{"formula": "CaBa5", "sg": "P4/mmm, tetragonal", "case": "neutral barium monovacancy (next to 8 Ba), calculated in a cell of 24 atoms", "xc": "r2SCAN", "near-Fermi-level density of states (DOS, window half-width ≈ 0.4 eV) [states/eV per atom]": 1.543}
{"formula": "BaPt3Ni2", "sg": "P6/mmm", "case": "neutral Pt-on-Ni antisite, 36-atom cell", "xc": "r2SCAN", "near-Fermi-level density of states (DOS, window half-width ≈ 0.4 eV) [states/eV per atom]": 0.917}
{"formula": "Sn3NbS8", "sg": "P3m1, trigonal", "case": "substitutional antimony impurity at the sulfur site (site 3 of 8), site fraction 1/24", "xc": "HSE06+D3(BJ)", "near-Fermi-level density of states (DOS, window half-width ≈ 0.4 eV) [states/eV per atom]": 0.245}
{"formula": "Nb4Cr4Sn", "sg": "Imm2", "xc": "PBEsol", "near-Fermi-level density of states (DOS, window half-width ≈ 0.4 eV) [states/eV per atom]": 0.896, "excess enthalpy over a mechanical mixture of I4/mmm Nb8Sn and I4/mmm Cr8Sn [meV per atom]": 59.21}
{"formula": "L12-ordered PtFe3", "case": "substitutional copper impurity at the iron site, site fraction 1/24", "xc": "r2SCAN", "remark": "doubtful: the cells may differ in a second way, such as a distortion that only some of them made, so their differences needn't come from the stated change", "near-Fermi-level density of states (DOS, window half-width ≈ 0.4 eV) [states/eV per atom]": 0.723, "degree of spin polarisation around E_F [%]": -70.90, "total spin magnetic moment of the cell [μB]": 71.81, "largest on-site spin moment [μB]": 3.193}
{"formula": "Mo2Ta3", "sg": "R-3m, rhombohedral", "case": "neutral molybdenum monovacancy, calculated in a cell of 35 atoms", "xc": "HSE06", "near-Fermi-level density of states (DOS, window half-width ≈ 0.4 eV) [states/eV per atom]": 0.619}
{"formula": "SnInZr2", "sg": "P4/mmm, tetragonal", "xc": "LDA", "near-Fermi-level density of states (DOS, window half-width ≈ 0.4 eV) [states/eV per atom]": 0.586}
{"formula": "Sn2Mg2Ca2Ba", "sg": "R-3m, rhombohedral", "case": "substitutional zinc impurity at the magnesium site, site fraction 1/8", "xc": "optB88-vdW", "near-Fermi-level density of states (DOS, window half-width ≈ 0.4 eV) [states/eV per atom]": 0.238}